Computed values

[DFT (PBEsol)] ordered Hf₀.₂₅Zr₀.₇₅ (space group P6₃/mmc, no. 194), Na on the Zr site, x_Na = 5.56%: lattice constant a = 6.370 Å, unit-cell edge length c = 5.078 Å, doped-site bond distance d_avg, averaged over the 12 nearest neighbours = 3.191 Å, volumetric strain based on volume per atom = 0.223 %
[HSE06 hybrid DFT] rhombohedral K2Sn2O3 (space group R-3m): computed maximum gap around the Fermi energy = 2.131 eV, computed energy separation between the highest filled and lowest empty states = 2.131 eV